Calculations on an In dangling bond (backed by two P and one O) with Si in place of the In near the interface of Al2O3 on In-terminated InP(001) (0.3 Å into the InP from interface 2, the lower cation-terminated (001) face of InP against Al2O3) with DFT-HSE06 (remark: one site in one model; a metastable level; a nearby site is lower; a lower state of another sort isn't counted; this method missed its lab check) yield an Et − Ev (0/-1), InP of 1.28 eV.
Calculations on a dangling bond on an In atom bonded to two P and one O, close to the interface of In-terminated InP(001) with HfO2 (1.0 Å into the InP from interface 2, the lower cation-terminated (001) face of InP against HfO2) with TASK (remark: one site in one model; one charge is only metastable; the carrier is trapped on other atoms nearby; the same calculation in HSE06 failed its lab check on Si and SiC) yield an Et − Ev (+1/0), InP of 1.95 eV and an Et − Ev (+1/-1), InP of 1.79 eV.